Simulation summary

Compound, Space group, Case, Functional, Remark, Result
"e + MoOCl(NH2) → O + MoCl(NH2)+ + 2e (dissociative ionization, gas phase)", -, -, B2GP-PLYP-D3(BJ)//ωB97X-D3(BJ), not checked against measurements; a ground state's spin is unsure, "Eth (thermochemical, 0 K) 14.36 eV"
reaction 55/14 Ni2Si(s) + NiCl2(g) → 2/7 Ni31Si12(s) + 1/2 SiCl4(g), -, -, r2SCAN+rVV10//rev-vdW-DF2, "this method missed its lab check, putting depositions too far uphill", "ΔE_elec of reaction -2.12 eV; ΔG_rxn (200 °C, each gas at 1 bar) -1.62 eV; ΔG_rxn (300 °C, each gas at 1 bar) -1.51 eV; ΔG_rxn (400 °C, each gas at 1 bar) -1.41 eV"
polar orthorhombic (Pca21) ZrO2 with Sb on 6.25% of the cation sites and compensating vacancies on 1.56% of the O sites, -, "unstressed, one Zr30Sb2O63 SQS, uniform polarization inversion, SA-type oxygen displacement across the cation planes, Pbcm structure on the path", LDA, the same calculation in r2SCAN+rVV10 missed its lab check; real films switch at far lower fields, "intrinsic coercive field from max. dE/dP along the path, forward switching 13.4 MV/cm; intrinsic coercive field from the maximum slope of the switching path, backward 14.1 MV/cm"
gaseous GeH(NH2)2, -, name: diamidohydridogermanium, ωB97M-V//ωB97X-D3(BJ), -, Ge(4p) character of the hole left by vertical ionisation 40 %; N(2p) character of the hole left by vertical ionisation 32 %; Ge(4s) character of the hole left by vertical ionisation 16 %; H(1s) character of the hole left by vertical ionisation 9 %; root-mean-square radius of the orbital emptied on vertical ionisation 1.8 Å
"h-BN-like AlN with 33.3% Nd substitution on the cation sublattice, layers constrained to be planar", -, "stress-free, Al32Nd16N48 SQS supercell, one configuration", HSE06 on r2SCAN+rVV10 geometries, not checked against measurements; 4f levels left out, "E_VBM − E_VBM(wurtzite), aligned at the anions 0.54 eV; LUMO level relative to the wurtzite phase's LUMO, aligned at the anions -0.52 eV"
Ge-doped monoclinic Hf0.25Zr0.75O2 (P21/c) with 6.25% of cation sites substituted, -, "stress-free, Zr23Hf7Ge2O64 SQS supercell, one configuration", PBEsol, not checked against measurements, average high-frequency dielectric constant ε∞ 5.19
La7Pd3, P63mc, cell and coordinates from the r²SCAN meta-GGA, PBEsol, -, "(ρ₀λ)_a, constant mean free path 38.8 ×10⁻¹⁶ Ω m²; resistivity–mean free path product for transport along c, constant-λ approximation 21.4 ×10⁻¹⁶ Ω m²; resistivity-mean free path product ρλ in the constant-λ approximation (from the orientationally averaged conductivity) 30.5 ×10⁻¹⁶ Ω m²"
amorphous Ga-Zn oxide (Ga:Zn = 1:1), -, "O atom (neighbours Ga at 1.87 Å (which has 3 O), Ga at 1.90 Å (5 O), Zn at 1.99 Å (5 O), Zn at 2.44 Å (4 O); 2.66 Å from the defect) at an O vacancy (charge +1; the missing O was bonded to 1 Ga and 2 Zn; nearest metals Ga at 1.5 Å, Zn at 2.1 Å, Zn at 2.2 Å, Ga at 2.9 Å and Ga at 3.2 Å)", LAK on r2SCAN geometries, a learned potential made the glass; this form is never the stable one in HSE06, s-like net spin within the atom's PAW radius 0.009 electrons; p-orbital spin population in the atom's PAW sphere 0.089 electrons
amorphous InGaZnO4 of low density (5.24 g/cm³), -, "O atom (bonded to 2 In, 1 Ga and 1 Zn; 3.99 Å from the defect) at an O vacancy holding one H (charge +1; as H on metal; the missing O was bonded to 2 Ga and 2 Zn; nearest metals Ga at 1.8 Å, Ga at 1.9 Å, Zn at 2.6 Å, Zn at 3.3 Å and Zn at 3.6 Å)", r²SCAN, "not checked against measurements; a learned potential made the glass; without the cell's charged background, about 0.2 eV higher per unit of positive charge; with the core hole its sign may differ", initial-state O 1s binding energy relative to the average for oxygen in the defect-free film 0.69 eV; initial-state O 1s core-level shift (CLS) from the same atom's binding energy in the pristine structure -0.09 eV
Al-doped Σ9 (114)[1-10] symmetric tilt grain boundary of fcc Ir, -, "substitutional at an Ir site 3.4 Å from the GB plane, one solute per 1.25 nm²", r²SCAN, this method missed its lab check, energy of the segregated solute minus that of the solute on a substitutional site in bulk Ir -0.22 eV
gaseous WCp(CO)(NO), -, name: carbonyl(cyclopentadienyl)(nitrosyl)tungsten, ωB97M-V//ωB97X-D3(BJ), not checked against measurements; a ground state's spin is unsure, electron affinity (vertical) 1.33 eV; adiabatic electron affinity 1.63 eV
reaction Mo(PhEt)2* → Mo(cyclo[C(CHCH3)CHCHCHCHCH])(PhEt)* + H* on Mo(110), -, PhEt: ethylbenzene, RPBE//rev-vdW-DF2, -, "Ea,app (from the gas-phase reactant) 0.68 eV"
(110)-oriented rutile TiO2 with a bare surface, -, "reaction Ti(HCOO)2* + HCOOH(g) → Ti(HCOO)3* + H* (on O) at a top Ti atom (originally bonded to 5 O), 1.15 nm² slab cell", RPBE//r2SCAN+rVV10, not checked against measurements; a state may be metastable; sensitive to the slab's thickness, energy of reaction for ligand uptake -0.01 eV
fully H-covered Si(110) (one terminal H per top Si), -, "C atom (in C5H9O2; bonded to 3 H and C; one of 2 alike) of reacted acetylacetone (enol) (turned into C5H9O2 (with H from the slab, on Si)), adsorbate coverage of 0.80 per nm²", r2SCAN+rVV10, other products may be lower, "r(C-H) 1.09 Å; bond distance R(C–C) 1.52 Å; height along the surface normal, measured from the adsorbate-free slab's topmost heavy atom 3.4 Å"
gaseous ZrH2F⁻, -, "triplet, anion of: fluorodihydridozirconium", ωB97X-D3(BJ), a ground state's spin is unsure, Hirshfeld charge of the zirconium atom -0.07 e; partial charge per H atom (Hirshfeld) -0.28 e; Hirshfeld charge of the fluorine atom -0.36 e; spin population (Hirshfeld) of the zirconium atom 1.91; Hirshfeld spin population on each H atom 0.04; spin population (Hirshfeld) of the fluorine atom 0.02
abstraction reaction SnCl4 + CH3 → SnCl3 + CH3Cl in the gas phase, -, -, transition-state theory with Eckart tunneling on PBE0-D3(BJ)//ωB97X-D3(BJ), -, base-10 logarithm of the limiting high-pressure rate constant k∞ in cm³ molecule⁻¹ s⁻¹ at 100 °C -16.5; base-10 logarithm of the limiting high-pressure rate constant k∞ in cm³ molecule⁻¹ s⁻¹ at 200 °C -15.6; base-10 logarithm of the limiting high-pressure rate constant k∞ in cm³ molecule⁻¹ s⁻¹ at 300 °C -15.0; base-10 logarithm of the limiting high-pressure rate constant k∞ in cm³ molecule⁻¹ s⁻¹ at 400 °C -14.6
low quartz (silicon dioxide), -, "Ge–vacancy complex (GeSi–VO), charge -1, spin 1/2, about C1 symmetry, nucleus: Ge with 3 O at 1.84 to 1.87 Å and 1 Si at 2.62 Å, part of the defect and with the most spin", HSE06, "a lower, rearranged state exists; the isotropic part lacks core polarization", a_iso(⁷³Ge) -502 MHz; ⁷³Ge axial hyperfine parameter b (defined by A∥ = a + 2b) -11.2 MHz
gas-phase reaction GeMe3(iPr-amd) → GeMe3 + iPr-amd, -, "iPr-amd: N,N'-diisopropylacetamidinato", a collision-limit estimate on PBE0-D3(BJ), not checked against measurements, common logarithm of an upper bound on the high-pressure-limit rate constant in s⁻¹ at 200 °C -12.8; common logarithm of an upper bound on the high-pressure-limit rate constant in s⁻¹ at 300 °C -6.9; common logarithm of an upper bound on the high-pressure-limit rate constant in s⁻¹ at 400 °C -2.8
"(Ga, Mo) co-doped anatase TiO2 (2 Ga_Ti + 1 Mo_Ti in 8 f.u.)", -, "lowest-energy configuration found, zero stress, space group Cm, ideal anatase axes with a ≤ b", PBEsol on r2SCAN+rVV10 geometries, this method missed its lab check, a-axis high-frequency permittivity ε∞ 6.23; relative permittivity at optical frequencies for E ∥ b 6.17; optical dielectric constant along the c axis 5.92
ordered Hf0.5Zr0.5O2, Pc, "C–H complex (C_O–H_i), polar orthorhombic phase, Hf and Zr in alternate (001) planes, charge -3, at a 4-fold site of O, C1 symmetry, local vibrational mode: the 4th highest of 4", r²SCAN, "its lab check passed, but had no case like this; the structure may be metastable in r2SCAN; may lie within the host's longitudinal optical band", harmonic isotope shift ν(¹³C) − ν(¹²C) for substitution of the defect C atom -23.3 1/cm
Te_Se defect in a free-standing 1T-SnSe2 monolayer, -, -, HSE06, "such sites, shapes and spins missed their lab check", "M_tot (spin only, q = +2) 0.0 Bohr magnetons; shortest Te–Se interatomic distance at charge +2 2.58 Å; q_Bader(Te), charge state +2 -0.05 e; M_tot (spin only, q = +1) 1 Bohr magnetons; shortest Te–Sn interatomic distance at charge +1 2.90 Å; q_Bader(Te), charge state +1 -0.31 e"
amorphous In-Ga oxide (In:Ga = 2:1), -, "O atom (bonded to 4 In at 2.16 to 2.27 Å), defect-free, quenched sample 1", HSE06 on r2SCAN geometries, such values missed their lab check; a learned potential made the glass, ¹⁷O quadrupolar coupling constant C_Q 3.20 MHz
amorphous Al2O3 with a surface fluorine density of 7.2 nm⁻², -, "F atom (bonded to C, and to Al of the surface) of intact adsorbed CHF3, adsorbate coverage of 0.90 per nm²", PBEsol ΔSCF on r2SCAN+rVV10 geometries, "its lab check passed, but had no case like this; one small patch, and a learned potential made the glass; the surface is metastable, as it has a lower form", "F 1s BE (vs. E_vac of the adsorbate-free surface, one-point calibration to experiment) 694.82 eV"
isolated neutral Na–Tc diatomic system, -, "lowest state found, referenced to the free atoms", scalar-relativistic Hartree-Fock, not checked against measurements, interaction energy ΔE_int at 1.1 Å 59.50 eV; interaction energy ΔE_int at 1.2 Å 40.69 eV; interaction energy ΔE_int at 1.3 Å 27.84 eV; interaction energy ΔE_int at 1.4 Å 19.20 eV; interaction energy ΔE_int at 1.5 Å 13.73 eV; interaction energy ΔE_int at 1.6 Å 9.754 eV